Calculations on NaCl-type SnSb with GGA-PBEsol yield a magnetic moment per atom of 0.0 μB per atom. With r²SCAN, we obtain for A15 SnMo$_3$ a magnetic moment per atom of 0.0 μB per atom. Calculations on CeCl2F6 [Imm2, No. 44] with r²SCAN+rVV10 yield a magnetic moment per atom of 0.0 μB per atom. With r²SCAN+rVV10, we obtain for monoclinic RuNiSb$_2$ [P2$_1$/m] a magnetic moment per atom of 0.0 μB per atom. With r²SCAN, we obtain for hexagonal WLiN$_2$ [P6$_3$/mmc] a magnetic moment per atom of 0.1 μB per atom. With r²SCAN+rVV10, we obtain for tetragonal Cd$_2$Mg$_2$Sr [I4/mmm] a magnetic moment per atom of 0.0 μB per atom. Calculations on tetragonal Ca$_2$BrF$_2$ [P4mm] with optB86b-vdW yield a magnetic moment per atom of 0.0 μB per atom. Calculations on orthorhombic Ni$_3$Tb$_2$Si$_{10}$ [Cmmm] with r²SCAN (remark: 4f moments left out) yield a magnetic moment per atom of 0.0 μB per atom.